Q: What does HSE06 give for NaCa2P [R-3m]?
A: The theoretical band gap is 0.0 eV.

Task: estimate the r2SCAN+rVV10 result for Mg3PN [P63/mmc].
Answer: theoretical band gap 1.5 eV

Q: What does HSEsol give for silicon disulfide [Pnma]?
A: The theoretical band gap is 2.8 eV.

Q: What does r2SCAN+U give for CrNiBa2O6 [Fm-3m]?
A: The theoretical band gap is 0.9 eV.

Q: What does HSE06 give for BaAlSiH [P3m1]?
A: The theoretical band gap is 1.2 eV.

Q: What does HSE06 give for CaPb2TeO6 [P21/c]?
A: The theoretical band gap is 4.2 eV.

Q: What does DD-RSH-CAM with spin-orbit coupling give for Zr2N2Se [P63/mmc]?
A: The theoretical band gap is 1.2 eV.

Task: estimate the r2SCAN result for Sn2Ni2Fe [P3m1].
Answer: theoretical band gap 0.0 eV

Task: estimate the HSE06 result for BeRbSb [C2/m].
Answer: theoretical band gap 1.4 eV

Q: What does HSE06 give for cubic cesium silver antimony chloride?
A: The theoretical band gap is 2.3 eV.

Task: estimate the r2SCAN result for ReCl6 [Fm-3m].
Answer: theoretical band gap 0.0 eV

Task: estimate the HSE06 result for Cs3I2Cl3 [P4/mmm].
Answer: theoretical band gap 3.1 eV